Computed values

According to transition-state theory on r2SCAN+rVV10 (no better than guessing on published processes), the initial uptake of bis(cyclopentadienyl)ruthenium with no inhibitor on bare Ru(0001) versus methylated amorphous SiO2 (a model of SiOCH), with 2.8 Si-CH3 and 1.4 OH per nm² (precursor at 10 Pa) (remark: this method missed its lab check on sticking probabilities; first steps on ideal surfaces, not a film's selectivity; one patch of a glass that a learned potential made; the slab may have a lower form; this approach missed its lab check on selectivity; uptake on Ru(0001) may be too high; uptake on SiOCH may be too low) has a log10 of the uptake rate on Ru(0001) over that on SiOCH (150 °C) of 23.9, a log10 of the uptake rate on Ru(0001) over that on SiOCH (250 °C) of 19.2 and a log10 of the uptake rate on Ru(0001) over that on SiOCH (350 °C) of 16.1.